hexagonal thallous carbonate (Tl2CO3) [P63/mcm] / MACE-MPA-0 (machine-learned potential) / formation energy: -1.21 eV/atom; vs measured: Tl2CO3 (monoclinic, C2/m): formation enthalpy = -699 kJ/mol (298 K)